Computed values

gallium zinc oxide (amorphous, 5 Ga per 1 Zn), O atom (bonded to 2 Ga and 1 Zn; 2.88 Å from the defect) at an O vacancy with one H 2.2 Å away (charge -1; as H on metal; the missing O was bonded to 2 Ga and 1 Zn; the metals nearest to the vacant site are Ga at 1.6 Å, Ga at 1.7 Å, Zn at 2.4 Å, Ga at 3.0 Å and Ga at 3.1 Å)
functional: HSE06 on r2SCAN geometries
remark: such values missed their lab check; a learned potential made the glass; metals trap two of the electrons
¹⁷O C_Q: 6.04 MHz